DFT results

Compound & Space group & System & Method & Remark & Result & experimental value \\
\hline
BN & P-6m2 & at 1.5 GPa & HSE06+BSE & - & binding energy of the lowest direct exciton 0.582 eV; energy of the lowest bright exciton 5.137 eV; refractive index at 589 nm with excitons 2.210 & BN (hexagonal, P63/mmc) at ambient pressure: exciton binding energy = 130 meV; BN (phase not stated) at ambient pressure: refractive index = 2.117 (at 589 nm, cation coordination 4, mean if anisotropic) \\
RbCsMgBrCl$_3$ & I4mm & biaxial ε$_∥$ = +3%, (001) plane & HSE06+BSE & - & binding energy of the lowest direct exciton 0.941 eV; energy of the lowest bright exciton 4.798 eV; refractive index at 589 nm with excitons 1.801 & - \\
ordered Cs$_{0.5}$K$_{0.5}$Br & R-3m & at 3 GPa & HSE06+BSE & - & binding energy of the lowest direct exciton 0.690 eV; energy of the lowest bright exciton 5.163 eV; refractive index at 589 nm with excitons 1.850 & - \\
Mg$_2$ZrO$_4$ & Pbam & cell parameters taken from Mg$_2$TiO$_4$ & HSE06+BSE & - & binding energy of the lowest direct exciton 0.737 eV; energy of the lowest bright exciton 4.627 eV; refractive index at 589 nm with excitons 2.018 & - \\
CaTeF$_6$ & Fm-3m & - & HSE06+BSE & - & binding energy of the lowest direct exciton 1.757 eV; energy of the lowest bright exciton 4.008 eV; refractive index at 589 nm with excitons 1.618 & - \\
AsNO & Cc & - & G0W0+BSE & - & binding energy of the lowest direct exciton 0.903 eV; energy of the lowest bright exciton 4.628 eV; refractive index at 589 nm with excitons 1.983 & - \\
LuVO$_4$ & Cmcm & - & HSE06+BSE & doubtful & binding energy of the lowest direct exciton 1.337 eV; energy of the lowest bright exciton 3.755 eV; refractive index at 589 nm with excitons 2.074 & - \\
CaTaVO$_6$ & Cm & - & HSE06+BSE & - & binding energy of the lowest direct exciton 2.155 eV; energy of the lowest bright exciton 3.257 eV & - \\
delafossite CuAlO$_2$ & R-3m & uniaxial [0001] strain of +1% & HSE06+BSE & - & binding energy of the lowest direct exciton 0.655 eV; energy of the lowest bright exciton 3.598 eV; refractive index at 589 nm with excitons 2.468 & - \\
Cs$_2$ThCl$_5$I & I4mm & - & HSE06+BSE & doubtful & binding energy of the lowest direct exciton 1.610 eV; energy of the lowest bright exciton 3.714 eV; refractive index at 589 nm with excitons 1.861 & - \\
AlB2N3 & Cm & at 16 GPa & HSE06+BSE & - & binding energy of the lowest direct exciton 0.344 eV; energy of the lowest bright exciton 4.150 eV; refractive index at 589 nm with excitons 2.317 & - \\
beta-Si$_3$N$_4$ & - & - & HSE06+BSE & - & binding energy of the lowest direct exciton 0.429 eV; refractive index at 589 nm with excitons 2.053 & refractive index = 2.05 (β, at 589 nm, least principal value); Si3N4 (γ, spinel, Fd-3m): exciton binding energy = 0.65 eV (approximate) \\